When a Σ = 5 (310) grain boundary in pure copper is calculated with r²SCAN (on a learned potential's structure), the RA is 0.1546 fΩ m².